{"compound": "Mo5GeB2", "space_group": "I4/mcm", "system": "(112) facet", "method": "the study of adsorption in HSE06+D4 (starting from r²SCAN's structures)", "energy of adsorption of CO from the D4-corrected HSE06 hybrid functional [eV]": -2.94}
{"compound": "Na6Sr18InRu5O36", "space_group": "P-3", "method": "r2SCAN meta-GGA", "ΔEf [eV atom⁻¹]": -2.41}
{"compound": "NiInSb", "space_group": "F-43m", "method": "r²SCAN+rVV10", "atomic volume [Å^3/atom]": 19.8}
{"compound": "Zn2OSe", "space_group": "I-42d", "system": "(102) facet", "method": "r2SCAN meta-GGA", "ionization potential (IP) [eV]": 5.88}
{"compound": "RuTaO4", "space_group": "C2/m", "system": "neutral O vacancy", "method": "r2SCAN meta-GGA", "change in total cell magnetization due to one vacancy [Bohr magnetons]": 0.89}
{"compound": "In4AsP3", "space_group": "Amm2", "system": "(100) surface", "method": "r2SCAN meta-GGA", "surface energy γ [J/m2]": 0.68}
{"compound": "RbPrCdTe3", "space_group": "Cmcm", "method": "r²SCAN+rVV10", "shear modulus μ [GPa]": 11, "elastic modulus [GPa]": 27}
{"compound": "Mn2Ga2S5", "space_group": "P-3m1", "system": "(0001) facet", "method": "r²SCAN+rVV10", "ionization potential (IP) [eV]": 4.69}
{"compound": "tetraphosphorus nonaoxide", "space_group": "R-3c", "system": "(01-15) facet", "method": "r²SCAN+rVV10", "surface energy γ [J/m2]": 0.23}
{"compound": "KCu7Ga8O16", "space_group": "C2/m", "method": "r2SCAN meta-GGA", "compression modulus [GPa]": 161}
{"compound": "BaPd2In5", "space_group": "Immm", "system": "(103) facet", "method": "r2SCAN meta-GGA", "remark": "on (103), with the saddle 0.18 eV below the gas", "r²SCAN barrier height Eb for dissociative chemisorption of gaseous H2S [eV]": 0.00}
{"compound": "Sr2Zn3", "space_group": "Immm", "method": "r2SCAN meta-GGA", "compression modulus [GPa]": 32}
{"compound": "Li3Ga7", "space_group": "R-3m", "system": "(02-21) facet", "method": "r2SCAN meta-GGA", "surface energy γ [J/m2]": 0.47}
{"compound": "ordered In0.75Al0.25P", "space_group": "I-42m", "system": "(102) facet", "method": "r2SCAN meta-GGA", "surface energy γ [J/m2]": 0.80}
{"compound": "La3Al2Sn2", "space_group": "Immm", "system": "(001) facet", "method": "DFT (PBEsol)", "workfunction [eV]": 2.30}
{"compound": "brizziite (sodium metaantimonate)", "system": "no spin", "method": "r2SCAN meta-GGA", "ΔEf [eV atom⁻¹]": -1.79}